{"compound": "gas-phase reaction HfCp2Cl2 + C6H5OH → Hf(OC6H5)Cp2Cl + HCl", "system": "second reactant: a molecular model of a phenolic hydroxyl; surface modeled: an oxidised carbon mask, or a resist", "method": "ωB97X-D3(BJ)", "reacting Hf-Cl bond length in reactant 1 [Å]": 2.41, "Mayer bond order of the reacting Hf-Cl bond in the first reactant": 1.03, "Hirshfeld charge of Hf in the first reactant [e]": 0.51, "H–O interatomic distance for the bond undergoing reaction in the second reactant [Å]": 0.96, "H-O Mayer BO (reacting bond, reactant 2)": 0.96}